Calculated properties

DFT (PBEsol) predicts that AlGa<sub>3</sub>N<sub>2</sub>P<sub>2</sub> (space group Cm, no. 8) (+1.5% [010] uniaxial strain) has a calculated minimum direct energy gap of 0.297 eV. DFT (r2SCAN) gives Cd<sub>2</sub>MgSe<sub>4</sub>Zn (space group P-42m, no. 111) (remark: without LO-TO splitting) a highest phonon wavenumber at q = 0 (without LO–TO splitting) of 284 1/cm. SevenNet-0 (machine-learned potential) predicts that Ca<sub>4</sub>SSe<sub>7</sub>Sn<sub>2</sub> (space group Pm, no. 6) has an enthalpy of formation of -1.30 eV per atom. hybrid DFT (HSE06) predicts that half-Heusler HfRhAs (space group F-43m) has a calculated bandgap energy of 1.05 eV. hybrid DFT (HSE06) predicts that AgClCs<sub>2</sub> (space group R3m, no. 160) has a calculated bandgap energy of 1.72 eV. hybrid DFT (HSE06) predicts that GeSi<sub>3</sub>Sn<sub>4</sub> (space group R3m, no. 160) (remark: doubtful) has a calculated minimum direct energy gap of 0.339 eV. DFT (PBEsol) predicts that BrCa<sub>2</sub>ClO<sub>2</sub>Zn (space group I4mm, no. 107) has a harmonic mean of the directional hole effective masses of 0.701 m₀, an isotropic shear modulus μ (Hill approximation) of 30.39 GPa, an E<sub>VRH</sub> of 75.87 GPa, a stiffness matrix element C11 of 145.2 GPa and a stiffness matrix element C12 of 85.61 GPa. DFT (r2SCAN) gives GeSi<sub>3</sub> (space group I-42d, no. 122) (+1.5% [100] uniaxial strain) a strain-induced change in total energy of 1.877 meV per atom and a tension-positive uniaxial stress of 1.954 GPa. SG4 predicts that InGa3As2SbP (space group Pm) has an enthalpy of formation of -0.15 eV per atom. DFT (r2SCAN) gives BSi<sub>2</sub>Zr<sub>6</sub> (space group P-62m, no. 189) an enthalpy of formation of -0.67 eV per atom. hybrid DFT (HSE06) predicts that B<sub>2</sub>PSb (space group P-4m2, no. 115) has a calculated minimum direct energy gap of 1.274 eV. rev-vdW-DF2 predicts that Au<sub>2</sub>GaMg<sub>2</sub> (space group C2/m, no. 12) has an electronic DOS in a window of about ±0.4 eV centered on the Fermi energy of 0.285 states/eV per atom.